Computed values

Task: estimate the RPBE result for a Mo vacancy (V$_{Mo}$) in molybdenum disilicide [I4/mmm, tetragonal] (remark: the same calculation in r2SCAN missed its lab check on diffusion in compounds; a lower path may exist; uses lower magnetic states in which it wasn't relaxed).
Answer: migration barrier in the basal plane 5.30 eV and migration barrier along c 6.94 eV

Q: What does RPBE on r2SCAN geometries give for Sc diffusion by exchange with a vacancy in iridium [Fm$\bar{3}$m, cubic] (replacing iridium, with an iridium-site vacancy as its partner) (remark: not checked against measurements)?
A: The migration barrier in all three dimensions is 2.32 eV, the E$_{saddle}$,max (solute hops) − E$_{min}$ (solute–vacancy pair) is 1.04 eV and the E$_{b}$(solute–vacancy), with E$_{b}$ > 0 for attraction is -0.01 eV.

Task: estimate the RPBE result for diffusion of the pair of substitutional Mn and a vacancy on Si sites along the (110) twin boundary in MnP-type NiSi (remark: not checked against measurements; a path might leave an antisite behind).
Answer: energy barrier to migration along [001] 1.27 eV, energy barrier to migration along [1$\bar{1}$0] 1.27 eV, excess migration barrier over bulk for the easiest direction 0.11 eV and migration barrier in the easiest direction minus the bulk's, plus the segregation energy -1.18 eV

Task: estimate the optB86b-vdW on r2SCAN geometries result for Ru diffusion by exchange with a vacancy in niobium disilicide [P6$_{2}$22, hexagonal] (replacing niobium, with a niobium-site vacancy as its partner) (remark: not checked against measurements; an upper bound; activation energies built on it missed their lab check).
Answer: activation energy for migration in the [001] direction 4.97 eV, upper bound on the migration barrier for three-dimensional diffusion 5.31 eV and E$_{saddle}$,max (solute hops) − E$_{min}$ (solute–vacancy pair) 4.08 eV

Task: estimate the PBEsol result for interstitial Be (Be$_{i}$) diffusion in rutile germania (path: the lowest for long-range travel along one line, charge +2) (remark: not checked against measurements).
Answer: barrier height for migration 0.60 eV, migration volume ΔV$_{m}$ = ∂E$_{m}$/∂P 0.5 Å3, rate of change of the diffusion barrier with equibiaxial tensile strain in the (001) plane -48 meV/%, lower limit over orientations of the slope of hopping barrier versus tensile strain, uniaxial loading along [100] -31 meV/% and highest change in migration barrier per unit tensile strain over all orientations, uniaxial stress along [100] 8 meV/%

Q: What does HSE06 give for Ru migration by the interstitial mechanism in cubic BAs [F-43m] (path: the lowest for long-range travel, charge 0) (remark: not checked against measurements)?
A: The barrier height for migration is 2.16 eV, the migration volume ΔV$_{m}$ = ∂E$_{m}$/∂P is 5.4 Å3, the rate of change of the diffusion barrier with equibiaxial tensile strain in the (001) plane, lowest value over orientations is -104 meV/%, the biaxial strain sensitivity of the activation energy for migration, (001) plane, tension positive, signed maximum over orientations is -29 meV/%, the lower limit over orientations of the slope of hopping barrier versus tensile strain, uniaxial loading along [110] is -113 meV/% and the highest change in migration barrier per unit tensile strain over all orientations, uniaxial stress along [110] is 11 meV/%.

Task: estimate the PBEsol on r2SCAN geometries result for Fe diffusion by exchange with a vacancy in molybdenum phosphide [P$\bar{6}$m2, hexagonal] (replacing molybdenum, with a molybdenum-site vacancy as its partner) (remark: not checked against measurements; activation energies built on it missed their lab check).
Answer: in-plane migration barrier, (001) plane 3.90 eV, upper bound on the migration barrier for three-dimensional diffusion 5.52 eV and E$_{saddle}$,max (solute hops) − E$_{min}$ (solute–vacancy pair) 1.90 eV

Q: What does HSE06 give for interstitial K (K$_{i}$) diffusion in β-silicon carbide (path: the lowest for long-range travel, charge +1) (remark: a change of spin could lower the barrier; not checked against measurements)?
A: The barrier height for migration is 1.65 eV, the migration volume ΔV$_{m}$ = ∂E$_{m}$/∂P is 3.2 Å3, the rate of change of the diffusion barrier with equibiaxial tensile strain in the (001) plane, lowest value over orientations is -75 meV/%, the biaxial strain sensitivity of the activation energy for migration, (001) plane, tension positive, signed maximum over orientations is -31 meV/%, the lower limit over orientations of the slope of hopping barrier versus tensile strain, uniaxial loading along [110] is -102 meV/% and the highest change in migration barrier per unit tensile strain over all orientations, uniaxial stress along [110] is 69 meV/%.

Q: What does r²SCAN give for In diffusion by exchange with a vacancy in ruthenium aluminide [Pm$\bar{3}$m, cubic] (replacing ruthenium, with a ruthenium-site vacancy as its partner) (remark: not checked against measurements; an upper bound; activation energies built on it missed their lab check)?
A: The migration barrier in all three dimensions is 2.39 eV and the E$_{saddle}$,max (solute hops) − E$_{min}$ (solute–vacancy pair) is 1.98 eV.

Task: estimate the PBEsol result for diffusion of the Cu vacancy in bulk θ-CuAl2 (remark: the same calculation in r2SCAN missed its lab check).
Answer: migration energy (E$_{m}$) 0.78 eV

Q: What does PBEsol give for diffusion of the pair of substitutional Cl and a vacancy on Si sites along the coincidence interface of tetragonal MoSi2(110) with Ta-terminated WC-type TaN(0001) (matched at 4:9 surface cells, rotated by 0.1°, TaN strained by 2.8% and 2.5%) (remark: the same calculation in r2SCAN missed its lab check; an idealized interface; may depend on the cell's width)?
A: The energy barrier to migration along [$\bar{1}$11] is 2.65 eV, the in-plane diffusion barrier normal to [$\bar{1}$11] is 2.65 eV, the excess migration barrier over bulk for the easiest direction is 1.24 eV and the migration barrier in the easiest direction minus the bulk's, plus the segregation energy is -0.85 eV.

Task: estimate the r²SCAN result for interstitial Sb (Sb$_{i}$) diffusion in hafnon (hafnium silicate) (path: the lowest for long-range travel along one line, charge -1) (remark: not checked against measurements).
Answer: barrier height for migration 0.60 eV

Q: What does PBEsol give for the W vacancy on Si/W-terminated C11b WSi2(110) (ideal cut) (remark: the same calculation in r2SCAN missed its lab check on pure metals' adatoms; may not be converged with the cell's size; this ideal face wouldn't be stable in equilibrium)?
A: The migration energy barrier transverse to [$\bar{1}$10] is 2.53 eV.

Task: estimate the PBEsol on r2SCAN geometries result for interstitial Pd (Pd$_{i}$) diffusion in dimolybdenum carbide [Pbcn, orthorhombic] (setting with a shortest and b longest) (remark: not checked against measurements).
Answer: activation energy for migration in the [001] direction 0.87 eV, migration barrier in all three dimensions 1.91 eV and formation energy of the highest transition state for Pd migration, referenced to bulk Pd 6.20 eV

Task: estimate the RPBE on r2SCAN geometries result for Cr diffusion by exchange with a vacancy in IrAl [Pm$\bar{3}$m, cubic] (replacing aluminum, with an aluminum-site vacancy as its partner) (remark: not checked against measurements; activation energies built on it missed their lab check).
Answer: migration barrier in all three dimensions 3.12 eV and E$_{saddle}$,max (solute hops) − E$_{min}$ (solute–vacancy pair) 3.12 eV

Task: estimate the PBEsol on r2SCAN geometries result for Sn diffusion by exchange with a vacancy in Ta$_{2}$AlC [P6$_{3}$/mmc, hexagonal] (replacing aluminum, with an aluminum-site vacancy as its partner) (remark: not checked against measurements; activation energies built on it missed their lab check).
Answer: in-plane migration barrier, (001) plane 0.68 eV and E$_{saddle}$,max (solute hops) − E$_{min}$ (solute–vacancy pair) 0.59 eV